Simulation summary

| formula | space group | case | functional | result |
|---|---|---|---|---|
| alpha-Ga2O3 | R-3c | Ir-on-Ga substitution | hybrid DFT (HSE06) | distance between Ir and its nearest neighbor O in the 0 charge state 2.03 Å; Ir off-site displacement, q = 0 0.14 Å |
| B-Nb2O5 | - | Ir-on-Nb substitution | DFT (r2SCAN) | distance between Ir and its nearest neighbor O in the +1 charge state 1.82 Å; Ir off-site displacement, q = +1 0.17 Å; distance between Ir and its nearest neighbor O in the -1 charge state 1.93 Å; Ir off-site displacement, q = -1 0.22 Å; distance between Ir and its nearest neighbor O in the -2 charge state 1.97 Å; Ir off-site displacement, q = -2 0.23 Å |